compound	space group	system	method	mean electron mass [electron masses]
Ca4GeN4	P21/c	+3% biaxial strain in the (010) plane	PBEsol	0.32
ZnCdMg2O4	P4mm	-	r2SCAN+D4	0.28
Al4SbAs3	P-43m	-	rSCAN	0.19
Cs2Ag2TiTe4	P42/mcm	-	PBEsol	0.87
ZrBi2PbO6	Pmm2	-	PBEsol	0.59
RbLiMgF4	P4/mmm	at 4 GPa	LDA	0.56
AlSe	-	sheet, +0.75% uniaxial strain along a shortest lattice vector	GLLB-SC	0.36
Al3Ga2BN6	P3m1	-	optB88-vdW	0.30